## Cu2Zn3Ga (C2/m)
r2SCAN results
width of the hyperbolic region: 0.00 eV
absorptive part ε_2 of the interband dielectric function averaged from 800 to 2500 nm: 36

## Ca₂FeAlO₅ (#62)
r2SCAN+U results
electron effective mass m_e* along the c direction: 26 m_e
electron mass parallel to the a-axis: 38 m_e

## C₇H₇ClCoN₂O₄ (#15)
r2SCAN+rVV10 results
volume magnetization μ_0M: 0.16 T

## reidite (ZrSiO₄)
r2SCAN results
VB1–VB2 splitting: 0.00 eV

## La₂MnPt₄Si₃ (#115)
r2SCAN results
principal component of the electric field gradient at the lanthanum site: 4.20 ×10²¹ V/m²
electric field gradient asymmetry η at the lanthanum nucleus: 0.79
magnitude of e²qQ/h at the La site: 20.9 MHz
frequency of the uppermost La NQR line: 4.19 MHz
principal component of the electric field gradient at the manganese site: 3.59 ×10²¹ V/m²
electric field gradient asymmetry η at the manganese nucleus: 0.14

## Ba₄LuIr₃O₁₂ (#166)
r2SCAN results
electron occupation of the 5p subshell per barium atom: 5.9
centroid of the occupied Ba 5p PDOS (E_F = 0): -12.28 eV
electron occupation of the 5d subshell per lutetium atom: 1.4
centroid of the occupied Lu 5d PDOS (E_F = 0): -3.88 eV
electron occupation of the 4f subshell per lutetium atom: 14
centroid of the occupied Lu 4f PDOS (E_F = 0): -2.86 eV

## Na₂Tl₂OsO₆ (#12)
r2SCAN + spin-orbit coupling results
spin splitting of the valence band: 0.00 meV
spin-splitting parameter α of the valence band: 0.00 eV Å
SOC-induced conduction-band spin splitting: 0.00 meV
spin-splitting coefficient α for conduction electrons: 0.00 eV Å

## LaMnIrSi₂ (#119)
r2SCAN results
worst-axis resistivity scaling figure of merit ρ_0 × λ: 34.7 ×10⁻¹⁶ Ω m²

## Sr₂FeMoO₆ (#14)
r2SCAN+U shifted to the HSE06 gap results
refractive index at 589 nm normal to the ab plane: 1.36
refractive index n_a at 589 nm: 1.95
n_b(589 nm): 1.98

## Pd₄Zn₂GaGe (#123)
r2SCAN results
remark: metallic, and in good metals electrons carry most of the heat
Pugh's ratio B/G: 4.94
longitudinal sound velocity: 4.43 km s⁻¹
S-wave velocity V_S: 1.77 km s⁻¹
average speed of sound: 2.00 km s⁻¹
Debye temp.: 245 K
κ_min: 0.75 W m⁻¹ K⁻¹

## Pt₄ZnAl₃ (#139)
r2SCAN results
width of the hyperbolic region: 0.00 eV
absorptive part ε_2 of the interband dielectric function averaged from 800 to 2500 nm: 14

## CaPtZn (#62)
r2SCAN results
bulk modulus B: 87 GPa

## rhombohedral K2LiAlF6 (R-3m)
r2SCAN results
m_e*: 0.57 m_e

## Zr₂Pd₂CuAuIn₂ (#115)
r2SCAN results
ε_2^inter(3 eV): 13
ε_2^inter(5 eV): 13

## Zr₆SiAs₂ (#189)
r2SCAN results
absorptive part ε_2 of the interband dielectric function averaged from 800 to 2500 nm: 34

## TiMn₂AlC₂ (#194)
r2SCAN results
magnetic moment: 0.00 μ_B/atom